Calculated properties

With r²SCAN, we obtain for RbPd4Se2 (Cmmm) a mass density of 7.40 g/cc, an energy above the convex hull of competing phases of 39 meV/atom and a total density of states (TDOS) at E_F of 0.72 per eV per atom.
Calculations on the (100) CsMo2TcS3 surface (P21/m) with BEEF-vdW, on RPBE's structures (remark: relaxed again to a volume 11% larger than its try's) yield a BEEF-vdW hydrogen adsorption energy E_ads of 0.26 eV, a BEEF-vdW sulfur adsorption energy E_ads of 0.07 eV and a ΔE_H* − ΔE_S* from BEEF-vdW of 0.19 eV.
Calculations on the (001) Cs2Zn3S4 surface (Ibam) with r²SCAN yield a surface formation energy of 0.28 J m-2.
Calculations on Ba4Si2Te5Se3 (P1) with r2SCAN+rVV10 yield a formation energy of -1.46 eV/atom.
With r²SCAN, we obtain for the (10-12) La2In surface (P-6m2) a surface formation energy of 0.83 J m-2.
Calculations on the (013) NbPt2 surface (Immm) with r²SCAN yield a WF of 4.80 eV.
Calculations on BaY15Pt16P16 (Fmm2) with r²SCAN yield a bulk modulus B_0 of 132 GPa.
With r2SCAN+rVV10, we obtain for the (0001) Cu5Si surface (P-62m) a surface formation energy of 1.70 J m-2.
Calculations on Ti3GeC2 (P63/mmc) with r²SCAN yield a mass density of 5.42 g/cc, a cohesive energy per atom of 6.47 eV/atom and a total density of states (TDOS) at E_F of 0.326 per eV per atom. Experiment gives it a density of 5.55 g/cm³.
With r²SCAN, we obtain for LaMgAl4 (P6/mmm) a bulk modulus B_0 of 67 GPa.
Calculations on the (100) surface of ZnGaAsS (Pmn21) with r²SCAN yield a surface formation energy of 0.62 J m-2.
With r²SCAN, we obtain for Bi4Al7CrO18 (P2) (remark: the magnetic order is undecided) a maximum local magnetic moment of 2.38 μ_B and a net magnetization of 0.10 T.
With HSE06, we obtain for Ag4TeS5 (P-1) a calculated direct gap E_g^dir of 1.76 eV and a calculated band gap including spin-orbit coupling of 1.50 eV.
With r²SCAN, we obtain for the (101) EuH2 surface (Pnma) a surface formation energy of 0.80 J m-2.
Calculations on Zr4CN3 (Cmmm) with r²SCAN yield a formation energy of -1.74 eV/atom.
Calculations on Ba24HoSc23O60 (Pm) with r²SCAN (remark: 4f moments left out) yield a magnetization M of 0.00 μB/atom.
Calculations on the (112) LaCoIn4 surface (Cmcm) with r²SCAN (remark: on (112), next to Co, In and La) yield an activation barrier E_a for N2(ads) dissociation calculated with the r2SCAN functional of 1.97 eV, a kinetic barrier to dissociative adsorption of N2 gas with the r2SCAN meta-GGA of 0.80 eV and a r2SCAN TS energy for N2 dissociation relative to the gas-phase molecule and clean surface of 0.784 eV.
Calculations on a neutral Te monovacancy (VTe) in Mg4CdTe5 (P3m1) (Te-rich chemical potentials) with r2SCAN+rVV10 yield an E_f of 3.03 eV.
Calculations on chalcopyrite BeSnAs2 (I-42d) with r2SCAN+rVV10 yield a conduction-band effective mass of 0.32 m0.
With r2SCAN+rVV10, we obtain for Sc3GeTe2 (Immm) a mass density of 5.38 g/cc, an energy above the convex hull of competing phases of 18 meV/atom, a cohesive energy per atom of 4.88 eV/atom and a total density of states (TDOS) at E_F of 0.39 per eV per atom.
With derived from HSE06, and from the study of doping limits (r2SCAN, against HSE06's band edges), we obtain for CaMg2N2 (P-3m1) an energy span from the hole-doping limit to the electron-doping limit of 2.74 eV.
With r²SCAN, we obtain for the (110) NbZn2Al surface (P4/mmm) a WF of 4.21 eV.
Calculations on V3SeCl7 (P3m1) with r²SCAN yield a magnetization M of 0.00 μB/atom.
Calculations on KYHgSe3 (Cmcm) with r2SCAN+rVV10 yield a mass density of 5.59 g/cc, an energy above the convex hull of competing phases of 41 meV/atom and a cohesive energy per atom of 3.77 eV/atom.
Calculations on InGa5N6 (P3m1) with r²SCAN yield a mass density of 6.30 g/cc, an energy above the convex hull of competing phases of 34 meV/atom and a cohesive energy per atom of 4.30 eV/atom.
With r²SCAN, we obtain for K2P (R-3m) a donor level depth E_C − E_D (hydrogenic model) of 46.5 meV, a hydrogenic donor radius of 15.6 Å and an ε_static (point-charge screening) of 10.0.
With GGA-PBEsol, we obtain for La3Ga (Pm-3m) a V/N of 28.2 A^3/atom.
Calculations on SrCa7Sn16O40 (Fmm2) with HSE06 yield a formation energy of -1.98 eV/atom.
Calculations on zinc-blende AlAs (F-43m) with HSE06 yield a calculated direct gap E_g^dir of 2.93 eV and a calculated band gap including spin-orbit coupling of 1.98 eV. Measurements on it find a smallest direct gap of 3.13 eV (Γ point) and a band gap of 2.17 eV (298 K).
Calculations on Ce4Te3S4 (C2/m) with r2SCAN+rVV10 yield a formation energy of -1.99 eV/atom.
Calculations on Ca2NiPtP2 (Pmc21) with r²SCAN yield a formation energy of -1.15 eV/atom.
With r²SCAN, we obtain for the (100) Y11Pd4Cd9 surface (Cmmm) a WF of 3.09 eV.